Simulation summary

| Formula | System | Method | Remark | Result |
|---|---|---|---|---|
| Be-doped AlP (F-43m, 3.8×10²⁰ cm⁻³, 1.56% of Al sites substituted) | neutral dopants arranged periodically, fixed undoped r2SCAN cell, without spin-orbit interaction | LAK on r2SCAN geometries | not checked against measurements | dopant scattering strength for holes 0.12 eV from the band edge at scattering vector 0.50 Å⁻¹, as rms matrix element times cell volume 32 eV Å³ |
| heavily cadmium-doped InAlP₂ (P-4m2) with 12.5% aluminum-site substitution (1.4×10²¹ cm⁻³) | chemically ordered alloy, periodic neutral impurities, r2SCAN lattice of the undoped host, spin-orbit coupling neglected | HSE06 on r2SCAN geometries | not checked against measurements | dopant scattering strength for holes 0.21 eV from the band edge at scattering vector 0.78 Å⁻¹, as rms matrix element times cell volume 66 eV Å³ |
| diamond (Fd-3m) with 3.12% of the C atoms replaced by B (5.5×10²¹ cm⁻³) | neutral dopants arranged periodically, fixed undoped r2SCAN cell, without spin-orbit interaction | r²SCAN | not checked against measurements | dopant scattering strength for holes 0.82 eV from the band edge at scattering vector 1.25 Å⁻¹, as rms matrix element times cell volume 56 eV Å³ |
| BP (space group F-43m) doped with Si to 2.7×10²¹ cm⁻³ (6.25% substitution of P) | neutral dopants arranged periodically, fixed undoped r2SCAN cell, without spin-orbit interaction | TASK on r2SCAN geometries | not checked against measurements | dopant scattering strength for holes 0.48 eV from the band edge at scattering vector 0.98 Å⁻¹, as rms matrix element times cell volume 82 eV Å³ |
| cadmium-doped γ-InSe, R3m, with Cd substituting for 6.25% of the In atoms (1.1×10²¹ /cm³) | bulk layered host, neutral dopants in periodic supercell geometry at the site neighboring 3 Se and 1 In (bottom half of the layer in z), lattice held at undoped r2SCAN+rVV10 values, site sym. 3m, w/o SOC | TASK on r2SCAN+rVV10 geometries | not checked against measurements; another form is close in energy, and other methods may prefer it | dopant scattering strength for holes 0.61 eV from the band edge at scattering vector 0.37 Å⁻¹, as rms matrix element times cell volume 200 eV Å³ |
| Cd-doped AlSb (F-43m, 2.7×10²⁰ cm⁻³, 1.56% of Al sites substituted) | periodic doping, neutral charge state, lattice vectors held at pristine r2SCAN+rVV10 values, SOC off | r²SCAN | not checked against measurements | dopant scattering strength for holes 0.16 eV from the band edge at scattering vector 0.44 Å⁻¹, as rms matrix element times cell volume 68 eV Å³ |
| AlSb (F-43m) with C on 6.25% of the Sb sites (1.1×10²¹ cm⁻³) | periodic array of neutral dopants, at the undoped r2SCAN+rVV10 lattice, no spin-orbit coupling | TASK on r2SCAN geometries | not checked against measurements | dopant scattering strength for holes 0.22 eV from the band edge at scattering vector 0.72 Å⁻¹, as rms matrix element times cell volume 140 eV Å³ |
| Hg-doped InSb (F-43m, 4.5×10²⁰ cm⁻³, 3.12% of In sites substituted) | periodic doping, neutral charge state, lattice vectors held at pristine r2SCAN+rVV10 values, SOC off | LAK on r2SCAN geometries | not checked against measurements | dopant scattering strength for holes 0.25 eV from the band edge at scattering vector 0.48 Å⁻¹, as rms matrix element times cell volume 80 eV Å³ |